{"compound": "amorphous InGaZnO4 of low density (5.24 g/cm³)", "system": "O atom (bonded to 2 Ga and 1 Zn at 1.83 to 2.01 Å), defect-free, quenched sample 7", "method": "r²SCAN with semicore states", "remark": "such values missed their lab check; a learned potential made the glass", "¹⁷O quadrupolar coupling constant C_Q [MHz]": 5.07}
{"compound": "methylated amorphous SiO₂ with 2.8 × 10¹⁴ Si-CH₃/cm² and 1.4 × 10¹⁴ OH/cm² (SiOCH model)", "system": "reaction O-H* + CoCp2 → O-Co(C5H5)* + CpH (CoCp2 = bis(cyclopentadienyl)cobalt), 1.45 nm² surface unit cell", "method": "rev-vdW-DF2//r²SCAN+rVV10", "remark": "not checked against measurements; one patch of a glass that a learned potential made; the slab may have a lower form", "reaction energy from the separated reactants to the adsorbed products [eV]": -0.28, "net reaction energy with reactants and products at infinite separation and the surface annealed [eV]": 1.20}